Simulation summary

| Compound | System | Theory | Remark | Result |
|---|---|---|---|---|
| oxygen vacancy with incorporated nitrogen near the interface between amorphous HfO2 and the amorphous SiO2 beneath it | in the amorphous HfO2, 5.5 Å away from interface 1 | HISS | one site in one model; a metastable level in HSE06; includes a wider rearrangement of the stack; the same calculation in HSE06 missed its lab check | Et − Ev (+2/+1), a-HfO2 2.82 eV |
| an O vacancy with added N near the interface of amorphous HfO2 on amorphous Al2O3 | 0.1 Å into the amorphous Al2O3 from interface 1 | TASK | one site in one model; a metastable level in HSE06; the same calculation in HSE06 missed its lab check | Et − Ev (+1/0), a-HfO2 1.87 eV |